DFT results

Formula  Space group  Theory  Remark  Enthalpy of mixing ΔH_mix from the P4/mmm end members TaCu3Zn2 and VCu3Zn2 [meV atom⁻¹]
TaVCu6Zn4  I4/mmm  r²SCAN  doubtful  -0.643